Computed values

Crystal  Symmetry  Case  Theory  Remark  Result
α-quartz O<sub>2</sub>Si  No. 154  C<sub>i</sub> defect, charge -1, spin 1/2, about C1 symmetry, nucleus: O with 1 C at 1.33 Å and 1 Si at 1.84 Å, part of the defect, 1.33 Å from the atom with the most spin  PBEsol on HSE06 geometries  the sign means little, as η is near 1  nuclear quadrupole coupling constant of ¹⁷O -8.80 MHz
m-HfO<sub>2</sub>  -  V<sub>O</sub>–Al<sub>Hf</sub> complex, charge +2, spin 1/2, on the O site with 3 Hf at a mean 2.08 Å, about C1 symmetry, nucleus: O with 1 Al at 1.85 Å and 2 Hf at 2.08 to 2.18 Å, 2.39 Å from the atom with the most spin  r²SCAN on HSE06 geometries  -  nuclear quadrupole coupling constant of ¹⁷O -2.64 MHz; site spin magnetisation (Voronoi-cell integration) 0.139 electrons
alpha-Al<sub>2</sub>O<sub>3</sub>  No. 167  Fe<sub>Al</sub> defect, charge -1, spin 2, about C1 symmetry, nucleus: O with 3 Al at 1.80 to 1.92 Å and 1 Fe at 2.00 Å, 2.0 Å from the atom with the most spin  r²SCAN on HSE06 geometries  -  nuclear quadrupole coupling constant of ¹⁷O 1.83 MHz; site spin magnetisation (Voronoi-cell integration) 0.055 electrons